First-principles data

crystal & symmetry & system & functional & remark & result \\
\hline
merenskyite (palladium ditelluride) & - & under uniaxial strain of -2.25% in the [0001] direction & TM & - & DOS near E$_{F}$ (about ±0.2 eV) 0.487 states/eV per atom; avg. Fermi velocity v$_{F}$ 6.527 10⁵ m/s; strain energy E$_{s}$ 1.836 meV per atom; σ$_{uniaxial}$ (tensile > 0) -1.022 GPa \\
Bi1 Co1 S1 & Pmn2$_{1}$, #31 & - & r2SCAN & - & D$_{calc}$ 9.110 g/cm3; mean NN distance 2.375 Å; lattice parameter along the a axis 3.689 Å; lattice parameter b 4.979 Å; unit-cell parameter c 5.954 Å; mean distance between the bismuth site and the 4 closest atoms 2.607 Å \\
O4 Sb1 Y1 & Cmmm, #65 & - & vdW-DF-cx & doubtful: it includes the strain energy of another functional's geometry & E$_{f}$ -2.32 eV atom⁻¹ \\
Ag2HfI6 & R-3 & - & rVV10 & - & elastic stiffness constant C$_{13}$ 11.77 GPa; elastic stiffness constant C$_{33}$ 28.49 GPa; elastic stiffness constant C$_{44}$ 7.15 GPa; Poisson's ratio (Hill) 0.324 \\
S2 Sc2 Se1 & Immm, #71 & - & PBEsol & - & conduction-band effective mass 0.42 m_e \\
Hg2 Mg1 S6 Zn3 & P3m1, #156 & under 2 GPa & PBEsol & - & lowest zone-centre optic mode frequency (negative when imaginary) 19.22 cm⁻¹ \\
HfZrZnIn & I4/mmm & - & PBEsol & - & DOS near E$_{F}$ (about ±0.2 eV) 0.815 states/eV per atom \\
As1 Bi3 Sn2 Zn2 & C2, #5 & - & SevenNet-l3i5 (machine-learned potential) & - & average volume per atom 33.4 A^3/atom \\
Cd1 Nb1 Pd2 & P4/mmm, #123 & - & PBEsol & - & elastic stiffness constant C$_{13}$ 134.5 GPa; elastic stiffness constant C$_{33}$ 231.9 GPa; elastic stiffness constant C$_{44}$ 88.65 GPa; Poisson's ratio (Hill) 0.323; polycrystalline longitudinal sound velocity 4.905 km s⁻¹; transverse wave speed c$_{T}$ in a polycrystalline solid 2.509 km s⁻¹ \\
Hg1 Se2 Te2 Zn3 & P3m1, #156 & - & N12 & - & lowest zone-centre optic mode frequency (negative when imaginary) 23.53 cm⁻¹ \\
Au2 K1 Rb1 & P4/mmm, #123 & - & PBEsol & - & VRH shear modulus G 6.76 GPa; polycrystalline Young's modulus (Hill) 17.99 GPa; elastic stiffness constant C$_{11}$ 24.12 GPa; elastic stiffness constant C$_{12}$ 12.59 GPa; elastic stiffness constant C$_{13}$ 16.75 GPa; elastic stiffness constant C$_{33}$ 19.43 GPa \\
C6 Si3 Sn1 & Cm, #8 & under 10 GPa & PBEsol & - & average volume per atom 9.9 A^3/atom \\